DFT results

Formula, Space group, Case, lab value, Theory, B0 [GPa]
ordered Sn0.25Si0.75C, "P-43m, cubic", -, -, LDA, 205
Ge5C3, "P-43m, cubic", lattice parameters set to Si5C3 values, -, PET-OMat-S (machine-learned potential), 228
BaAg2Se2, I4/mmm, -, -, GGA-PBEsol, 57
RuIr2NbO8, "Imm2, orthorhombic", -, -, SevenNet-l3i5 (machine-learned potential), 234
ordered In0.25Ga0.75Te0.25Se0.75, "P3m1, trigonal", -, -, MACE-MPA-0+D3(BJ) (machine-learned potential), 31
In5GaSbAs5, "P3m1, trigonal", -, -, MACE-MPA-0 (machine-learned potential), 51
Zn2AsBr, "P3m1, trigonal", -, -, LDA, 43
zinc-blende Si0.5Ge0.5, "F-43m, cubic", -, -, GFN1-xTB (tight binding), 76
face-centered cubic platinum, -, -, bulk modulus = 278 GPa (compressibility), GGA-PBE, 250
half-Heusler NbFeBi, -, -, -, r²SCAN, 159
B3NPAs, "Cm, monoclinic", -, -, MACE-MPA-0 (machine-learned potential), 196
CaPd5, "P6/mmm, hexagonal", -, -, CHGNet 0.3.0 (machine-learned potential), 104